DFT results

SrNiF₆ (R3̄m), -1.5% biaxial strain parallel to (112̄0); GGA-PBEsol; calculated direct band gap: 1.426 eV
CoPt₂Ni (P1̄); PBEsol+SOC; density of electronic states g(E) within roughly 0.4 eV on either side of the Fermi level: 1.287 states/eV per atom; largest atomic spin magnetic moment: 1.850 μB; largest orbital moment magnitude on any atom: 0.063 μB
RhPdCuAl (F4̄3m), +3% biaxial strain parallel to (111); r²SCAN; lowest zone-center optical phonon frequency (negative if imaginary): 155.7 cm^-1
Ba₆Sr₂MgCa₃ (Imm2), [100] axis strained uniaxially by -0.75%; GGA-PBEsol (remark: without LO-TO splitting); highest-frequency Γ mode without LO–TO splitting: 127 cm^-1
MgZrZn₂ (P4/mmm); GGA-PBEsol; ΘD (elastic): 337.5 K
aluminum tantalate (P2/c), constrained to the AlVO₄ lattice; HSE; calculated direct band gap: 5.609 eV
ordered CdS₀.₈Se₀.₂ (R3m), pressurized to 4 GPa; Stillinger-Weber (force field); atomic volume: 23.9 Å³ per atom
Ta5Nb3Pt2 (Amm2); HSE; density of electronic states g(E) within roughly 0.4 eV on either side of the Fermi level: 0.828 states/eV per atom; mixing energy relative to Nb₄Pt and Ta₄Pt in the Fmmm structure: 2.368 meV/atom